Cd4S3Te (Cm), (010) surface, 8.5 Å film by r2SCAN+rVV10 => EA 4.00 eV
TiVMoPt (F-43m) by PET-MAD-S 1.6 (machine-learned potential) => V/N 14.7 Å3/atom
Cu2Al, (001) film, about 11 Å thick, with Sn for the outermost Al by LDA => electronic DOS in a window of about ±0.2 eV centered on the Fermi energy 0.332 states/eV per atom
SrBiO2Br (P21/m), (110) surface, 10.8 Å film by r2SCAN => computed min. direct gap 3.674 eV
perovskite yttrium scandate, Hf incorporated on the Y sublattice (Hf_Y), 1 in 8 by HSE06 => energy of substitution 3.06 eV
monoclinic Y3Se2S2 (0 0 1) (No. 12), 6.8 Å film by MACE-MPA-0 (machine-learned potential) => surface formation energy 0.47 J/m^2
monoclinic Mg3Ag2Ga9 (No. 12), In incorporated on the Ag sublattice (In_Ag), 1 in 4 by MACE-MPA-0 (machine-learned potential) => energy of substitution 0.39 eV
β-Mn-type Mo3Al2C by rev-vdW-DF2 (remark: doubtful: it includes the strain energy of another functional's geometry) => enthalpy of formation -0.20 eV/atom
Sr2IrO3 (Immm), (100) surface, 5.5 Å film by PBEsol => work function Φ 3.36 eV
rhombohedral Ti7Co6 (No. 166) by MEAM (force field) (remark: without LO-TO splitting) => top zone-centre optical mode 385 1/cm
tetragonal cesium tetrachloroplatinate (No. 123), Ga incorporated on the Pt sublattice (Ga_Pt), 1 in 4 by r2SCAN => net spin magnetic moment per cell 1 μB, largest single-site spin moment (m_max) 0.319 μB
tetragonal Li2YLuPt2Ge2 (No. 115) by PET-OMAD-S (machine-learned potential) => LiLuPtGe–LiYPtGe mixing energy (F-43m endmembers as reference) 0.184 meV per atom
monoclinic Zr3W3N4 (1 0 0) (No. 5), 15.7 Å film by r2SCAN => ⟨dNN⟩ 2.107 angstrom, slab thickness between the outermost nuclei 14.46 angstrom, minimum atomic pair distance r_min 2.011 angstrom
hexagonal Ti2Sn (No. 194), Bi incorporated on the Ti sublattice (Bi_Ti) (11-fold site), 1 in 24 by vdW-DF3-opt2 (remark: doubtful: it includes the strain energy of another functional's geometry) => energy of substitution 2.89 eV
orthorhombic Nb5Ru6Pd (0 1 0) (No. 71), 10.1 Å film by HSEsol (remark: doubtful: it includes the strain energy of another functional's geometry) => surface formation energy 2.66 J/m^2
trigonal InSb5Te9 (No. 157) by r2SCAN+D3(BJ) (remark: doubtful: the gap is so narrow that the bands may be inverted) => CBM effective mass 0.23 mₑ